(10-10)-oriented hcp scandium surface (P63/mmc), 5.7 Å film / PBEsol / mean nearest-neighbour distance: 3.029 Å / film thickness (nucleus to nucleus): 3.663 Å / shortest interatomic distance d_min: 2.978 Å
(110)-oriented half-Heusler MnCoSb surface, 6.2 Å film / PBE / mean nearest-neighbour distance: 2.462 Å / film thickness (nucleus to nucleus): 4.334 Å / shortest interatomic distance d_min: 2.360 Å
(010)-oriented GeCSi6 surface (Cm), 9.3 Å film / PBE / mean nearest-neighbour distance: 2.125 Å / film thickness (nucleus to nucleus): 8.367 Å / shortest interatomic distance d_min: 1.802 Å
1T-PtSe2 (P-3m1), sheet, 2 layers / PBE+D3(BJ) / mean nearest-neighbour distance: 2.518 Å / thickness excluding van der Waals radii: 7.607 Å / mean spacing of neighbouring layers: 4.978 Å
Sn3S3TeSe2, two-dimensional (2D) nanosheet / PBE / mean nearest-neighbour distance: 2.679 Å / thickness excluding van der Waals radii: 3.305 Å / unit cell dimension a: 6.636 Å / average nearest-neighbor distance around Se (CN = 3): 2.717 Å / average nearest-neighbor distance around Te (CN = 3): 2.913 Å
ZrTiN2 (Pmmn), (100) surface, 4.6 Å film / PBE / mean nearest-neighbour distance: 2.021 Å / film thickness (nucleus to nucleus): 3.068 Å / shortest interatomic distance d_min: 1.932 Å
HfZrO4 (P21/m), (010) surface, 3.6 Å film / PBE / mean nearest-neighbour distance: 1.996 Å / film thickness (nucleus to nucleus): 1.917 Å / shortest interatomic distance d_min: 1.992 Å
HfPtSSe3 (Pm), two-dimensional (2D) nanosheet, 1 layer / PBE+D3(BJ) / mean nearest-neighbour distance: 2.498 Å / thickness excluding van der Waals radii: 3.294 Å / unit cell dimension a: 3.670 Å / unit-cell parameter b: 6.050 Å